DFT-PBEsol predicts that PbSi [Pm3̄m] (remark: doubtful: it includes the strain energy of another functional's geometry) has an E − E(I4̄m2) of 20.67 meV atom⁻¹.
GFN1-xTB (tight binding) gives zinc-blende SiGe [F4̄3m] an E − E(I4̄m2) of -420.6 meV atom⁻¹.
DFT (LDA) predicts that SnSi₂ [Fm3̄m] (remark: doubtful: it includes the strain energy of another functional's geometry) has an E − E(I4̄m2) of 564.0 meV atom⁻¹.
PBE+D3(BJ) predicts that SiIn [P6₃mc] (remark: doubtful: it includes the strain energy of another functional's geometry) has an E − E(I4̄m2) of 131.8 meV atom⁻¹.
GFN1-xTB (tight binding) gives SnGe [P6₃/mmc] an E − E(I4̄m2) of -17.26 meV atom⁻¹.
PBE+U predicts that Li₂NiCuO₄ [P2/m] (remark: doubtful: it includes the strain energy of another functional's geometry) has an E − E(I4̄m2) of -48.56 meV atom⁻¹.
MACE-MPA-0 (machine-learned potential) predicts that alpha-cristobalite SiO₂ has an E − E(I4̄m2) of -27.75 meV atom⁻¹.